Compound & Space group & System & Functional & Remark & Result \\
\hline
isolated Ru adatom on Cu(100) whose top layer contains Pt at a fraction of 1/4 & - & - & r2SCAN+rVV10 & not checked against measurements; the adatom is metastable, as it's lower once it enters or rearranges the surface; the added element's arrangement is assumed & E$_d$ (hopping, easiest direction) 0.772 eV \\
a 3-atom Rh cluster on α-cristobalite SiO2(101) with 4.9 F per nm² & - & lowest heaped or upright form & r2SCAN+rVV10 & - & minimum Rh–Rh distance within the cluster 2.33 Å; distance to the nearest surface F atom 2.44 Å; Q$_{Bader}$ of the cluster 0.08 e; cluster net spin magnetic moment from Hirshfeld analysis 3.0 μB; adhesion energy of the cluster to the support, without cluster relaxation energy (positive = attractive) 0.89 eV \\
wurtzite AlN doped with 41.7% Sc on the cation sites & - & (0001) film, +2% biaxial strain, Al$_{28}$Sc$_{20}$N$_{48}$ SQS cell, homogeneous polarization switching via the h-BN-like structure & DFT-PBEsol & the same calculation in r2SCAN+rVV10 missed its lab check; real films switch at far lower fields & intrinsic coercive field from the maximum slope of the switching path, forward 5.0 MV/cm; intrinsic coercive field from the maximum slope of the switching path, backward 5.3 MV/cm \\
bare Mo(110) slab & - & surface Mo atom (bonded to 10 Mo, and to Cl of the adsorbate; level with the adsorbate-free surface's top heavy atom; one of 2 alike) beside intact adsorbed AlCl3, adsorbate coverage of 0.89 per nm² & RPBE ΔSCF on r2SCAN+rVV10 geometries & its lab check passed, but had no case like this; at best metastable, as a reacted form is lower & Fermi-referenced Mo 3d5/2 XPS binding energy calibrated to a single measured peak 227.74 eV; Mo 3d5/2 core-level shift with respect to the substrate line -0.16 eV \\
Si substituting for Ti at the metastable form of the coincidence interface of C54 TiSi2(001) with N-terminated TiN(111) & - & substituting on the most open Ti site, one antisite atom per 1.38 nm², matched at 7:19 surface cells, rotated by 4.2°, TiN strained by -3.1% and -3.6%, with a the shortest axis and c the longest & DFT-r2SCAN & not checked against measurements; an idealized interface, with no sites tried inside the TiN; the clean interface may be only metastable & segregation energy from substitutional solution in the TiSi$_2$ bulk (negative when the solute is bound) -1.83 eV \\
gas-phase dissociative ionization e⁻ + ZnEtCl → ZnCl⁺ + C2H5 + 2 e⁻ & - & - & r2SCAN-D4//ωB97X-D3(BJ) & not checked against measurements & 0 K thermochemical limit for the reaction 11.86 eV \\
the gas-phase dissociative electron attachment e⁻ + ZnCl(iPr-amd) → ZnCl + iPr-amd⁻ & - & iPr-amd: N,N'-diisopropylacetamidinato & r2SCAN-D4//ωB97X-D3(BJ) & not checked against measurements & 0 K thermochemical limit for the reaction 1.83 eV \\
gaseous Si(OMe)4 & - & name: tetramethoxysilane & binary-encounter-Bethe (BEB) theory on Hartree-Fock orbitals with an ωB97M-V threshold & not checked against measurements & maximum of the total ionization cross section σ$_{ion}$(E) for electron collisions 19.1 Å²; incident electron energy at maximum ionization cross section 86 eV \\
V_O + H near the interface of a-HfO$_2$ on a-In$_2$O$_3$ & - & at a depth of 6.5 Å in amorphous In$_2$O$_3$ from interface 1 & DFT-r2SCAN & one site in one model; a lower structure may be missing; the passivant doesn't stay bonded at the defect; a nearby site is lower; a lower state of another sort isn't counted; its depth differs with its charge; not checked against measurements & E$_{bind}$ of H (isolated-atom reference, positive = stable against loss of the atom), E$_F$ at the amorphous In$_2$O$_3$ VBM 5.00 eV; energy required to remove the H atom to a free atom, with the Fermi level at midgap of amorphous In$_2$O$_3$ 4.43 eV; energy released on binding a free H atom, with the Fermi level at the conduction-band minimum of amorphous In$_2$O$_3$ 3.87 eV \\
amorphous phase of In-Ga-Zn-O with 2:1:1 cation stoichiometry & - & O atom (bonded to 2 In, 1 Ga and 1 Zn; to 2 In and 1 Ga without the defect; 3.88 Å from the defect) at an O vacancy (charge 0; the missing O was bonded to 1 In, 1 Ga and 1 Zn; nearest metals Ga at 1.5 Å, In at 1.7 Å, Zn at 2.0 Å, Ga at 3.1 Å and Zn at 3.5 Å) & LAK on r2SCAN geometries & such values missed their lab check; a learned potential made the glass & C_Q (e²qQ/h) of ¹⁷O 3.70 MHz \\
7 at.% F-doped silica glass (SiOF) modeled as Si$_{36}$F$_8$O$_{68}$ & - & reaction Si-O + HF → Si-F + H-O of one molecule with one Si-O bond, one typical bond, r = 1.63 Å, θ(Si–O–Si) = 130°, nearest neighbors of attacked Si: 4 O, of leaving O: 2 Si & transition-state theory on r2SCAN+rVV10 & not checked against measurements; the glass is a bond-switching model; no tunnelling or back reaction & log₁₀(k$_0$/s⁻¹) at 25 °C, with the zero-point term absorbed into the prefactor k$_0$ 13.9; decadic logarithm of the rate coefficient in s⁻¹ for a molecule in the site neighbouring the bond at 400 °C 6.2; decadic logarithm of the rate in s⁻¹, normalised per bond, with the dissolved molecules in equilibrium with 1 bar of gas at 400 °C -1.9; log₁₀(k$_0$/s⁻¹) at 400 °C, with the zero-point term absorbed into the prefactor k$_0$ 13.2; decadic logarithm of the rate coefficient in s⁻¹ for a molecule in the site neighbouring the bond at 900 °C 9.0; decadic logarithm of the rate in s⁻¹, normalised per bond, with the dissolved molecules in equilibrium with 1 bar of gas at 900 °C 1.2 \\
SiCl$_3$I adsorbed on Ru/Si-terminated CsCl-type RuSi(110) & - & - & detailed balance with unit sticking on rev-vdW-DF2 & this method missed its lab check on binding energies & base-10 logarithm of the desorption rate constant in s⁻¹ at 200 °C 9.5; base-10 logarithm of the desorption rate constant in s⁻¹ at 300 °C 10.7; base-10 logarithm of the desorption rate constant in s⁻¹ at 400 °C 11.5 \\
reaction Ti(NH2)CpCl3* → TiCpCl3* + NH2* on N/Ti-terminated TiN(100) & - & - & optB88-vdW//rev-vdW-DF2 & the same calculation in rev-vdW-DF2 missed its lab check & transition-state energy relative to the adsorbed reactant 1.37 eV \\
amorphous phase of In-Ga-Zn-O with 1:3:2 cation stoichiometry & - & O atom (bonded to 2 Ga and 1 Zn at 1.84 to 1.99 Å), quenched, defect-free, sample ID 7 & DFT-r2SCAN & such values missed their lab check; a learned potential made the glass & C_Q (e²qQ/h) of ¹⁷O 5.46 MHz; quadrupole asymmetry parameter η 0.34 \\
bare a-HfO$_2$ & - & ligand transfer O* + NbF5 → O-NbF4* + F*, which hands F to a top Hf atom (originally bonded to 5 O), 1.19 nm² surface cell & r2SCAN+rVV10 & not checked against measurements; one patch of a glass that a learned potential made & energy of the product relative to the separated reactants -3.46 eV \\
RhAl & Pm-3m & free-standing 0.96 nm diameter [111] nanowire, 28 atoms per repeat, as Al14Rh14 & PBEsol on rescaled r2SCAN geometries & this method missed its lab check on elements' work functions & electron work function 4.64 eV \\
InGaZnO$_4$:Sn (R3m, 25% substitution on the Ga site, [Sn] = 3.1×10²¹ cm⁻³) & - & Ga and Zn on separate crystal planes, periodically arranged neutral dopants, cell fixed to the undoped r2SCAN one, spin-orbit interaction omitted & LAK on r2SCAN geometries & the same calculation in HSE06 missed its lab check & calculated E$_g$(doped) − E$_g$(undoped), taken between host-like band edges -0.266 eV \\
amorphous phase of In-Ga-Zn-O with 1:1:4 cation stoichiometry & - & Ga atom (neighbours O at 1.84, 1.90 and 1.94 Å; nearest metal Zn at 2.76 Å; 1.66 Å from the defect) with the most spin in its sphere at an O vacancy (charge +1; the missing O was bonded to 1 Ga and 3 Zn; nearest metals Ga at 1.7 Å, Zn at 1.7 Å, Zn at 2.2 Å, Zn at 2.6 Å and Zn at 2.9 Å) & DFT-r2SCAN & a learned potential made the glass; this form is never the stable one in HSE06 & N$_s$↑ − N$_s$↓ in the atom's PAW sphere 0.122 electrons; p-orbital spin population in the atom's PAW sphere 0.126 electrons; d-projected spin population within the atomic PAW sphere 0.000 electrons \\
GaN(10$\bar{1}$0)-supported W_5 cluster (bare support) & - & most favorable lying-down configuration & r2SCAN+rVV10 & the program warned about an electronic state & minimum W–W distance within the cluster 2.24 Å; distance to the nearest surface N atom 1.92 Å; Q$_{Bader}$ of the cluster 1.94 e; cluster net spin magnetic moment from Hirshfeld analysis 2.0 μB; adhesion energy of the cluster to the support, without cluster relaxation energy (positive = attractive) 13.59 eV \\
gaseous IrOI & - & name: iodooxoiridium & r2SCAN-D4//ωB97X-D3(BJ) & a ground state's spin is unsure & E$_{el}$(S = 1) − E$_{el}$(S = 0) 0.03 eV \\
a proton bound to O at the 180° domain wall on (100) in polar orthorhombic (Pca21) HfO2 & - & with the tetragonal pattern kept and the polar layers in register, charge +1, defect at (0.25, 0.75, 0.25) of the non-polar parent's cell, 3-fold O site, one defect per 51 Å² of wall, wall moving with oxygen staying in its cation tetrahedron & r2SCAN on r2SCAN+rVV10 geometries & not checked against measurements; the fixed cell favours places midway through a step; depends on the cell's width; a lower path may be missing; uncorrected for its images' field, which can attract the wall & energy barrier for the domain wall to step through the defect in the easier direction 0.610 eV; migration barrier for the domain-wall step through the defect, harder direction 0.691 eV; overall DW propagation barrier across the defect site (easier direction) 0.707 eV; ΔE$_{barrier}$ for the DW to pass the defect, overall, harder direction 0.715 eV \\
aqueous [Co(C2H3N3)(OH)(H2O)4]²⁺ & - & octahedral, singlet, ligand bound by 1 ring N, protonated at ring N; ligand, in any protonation state: 1,2,4-triazole & B3LYP-D4/C-PCM with 12 explicit outer waters & - & avg. d(Co–N_ring) 1.915 Å; average Co–O(hydroxide) bond length 1.882 Å; mean Co–O(water) bond distance 1.938 Å; no. of H-bonds donated to outer H₂O 8; number of hydrogen bonds donated to the solute by outer-shell water molecules 2 \\
two-atom system of uncharged Zr and Os in free space & - & lowest state found, E(AB) − E(A) − E(B) & scalar-relativistic ωB97M-V & not checked against measurements; lacks spin-orbit coupling, which matters here & interatomic potential at 1.8 Å -2.700 eV; interatomic potential at 2 Å -4.041 eV \\
reaction Ni(CH2CHCH2)(Cp)* → Ni(CH2CHCH)(Cp)* + H* on Ni/Si-terminated NiSi(111) precovered with 2.6 Si per nm² & - & surface cell area 1.16 nm² & rev-vdW-DF2 & - & length of the breaking C-H bond in the transition state 1.57 Å; absolute value of the transition-state imaginary frequency, frozen slab 1073 1/cm; q$_{Bader}$(ads) at the TS -0.97 e; E$_{ZPE}$(TS) − E$_{ZPE}$(IS) -0.18 eV \\